- gas-phase reaction Zr(CF3)(NMe2)3 → Zr(NMe2)3 + CF3: a collision-limit estimate on r²SCAN-D4//PBE0-D3(BJ) (remark: not checked against measurements) upper-limit estimate of log10(k∞ / s⁻¹) at T = 200 °C -15.4, upper-limit estimate of log10(k∞ / s⁻¹) at T = 300 °C -9.4, upper-limit estimate of log10(k∞ / s⁻¹) at T = 400 °C -5.1
- bare C54-phase TiSi2(001), surface Si atom (bonded to 3 Si and 4 Ti, and to C of the adsorbate; 0.1 Å above the adsorbate-free surface's top heavy atom) beside intact adsorbed pyrrole, coverage 0.64 × 10¹⁴ cm⁻²: r²SCAN+rVV10 (remark: the thin slab distorts; the surface is metastable, as it has a lower form) smallest bond length d(Si–Si) 2.53 Å, length of the longest silicon–silicon bond 2.59 Å, Si-Ti bond length (min) 2.66 Å, Si-Ti bond length (max) 3.06 Å, bond length between surface Si and adsorbate C 2.02 Å
- GaN [No. 186], B4 structure, biaxial tension with εxx = εyy and σzz = 0, z ⊥ (11-20): DFT-r2SCAN d(Ga–N) of the most stretched bond at biaxial strain ε = 0% 1.955 Å, d(Ga–N) of the most stretched bond at biaxial strain ε = 0.8% 1.966 Å, d(Ga–N) of the most stretched bond at biaxial strain ε = 2% 1.984 Å, d(Ga–N) of the most stretched bond at biaxial strain ε = 4% 2.017 Å, d(Ga–N) of the most stretched bond at biaxial strain ε = 6% 2.054 Å, d(Ga–N) of the most stretched bond at biaxial strain ε = 8% 2.095 Å
- α-Al2O3 [No. 167], O vacancy, charge -1, spin 1/2, about C1 symmetry, nucleus: O with 4 Al at 1.84 to 1.95 Å, 3.15 Å from the atom with the most spin: DFT-HSE06 (remark: this charge is never the stable one) p-projected spin magnetization within the atom's PAW sphere 0.009 electrons